First-principles data

LAK on r²SCAN geometries gives an O atom (bonded to 2 In and 1 Zn; 2.87 Å from the defect) at interstitial H (charge -1; as H on metal; nearest metals Zn at 1.7 Å, Ga at 1.9 Å, Zn at 2.6 Å, Ga at 2.9 Å and In at 3.0 Å) in amorphous indium gallium zinc oxide with an atomic ratio of In:Ga:Zn = 1:2:1 (remark: such values missed their lab check; a learned potential made the glass; usually not the lowest form at this charge; includes a lasting rearrangement of the glass) a ¹⁷O quadrupole coupling C_Q (eQV_zz/h) of 5.02 MHz.
r²SCAN+rVV10 predicts that calcium- and silicon-codoped wurtzite AlN, with 16.7% and 16.7% of cation sites occupied, respectively (film orientation (0001), 0% biaxial strain, Al$_{32}$Ca$_{8}$Si$_{8}$N$_{48}$ simulation cell, one quasi-random structure) has a crystal volume per cation-sublattice site of 22.24 Å^3, a c/a lattice parameter ratio of 1.597, an internal parameter u averaged over the cell of 0.3833 and a mean in-plane stress (tensile positive) of 0.0 GPa.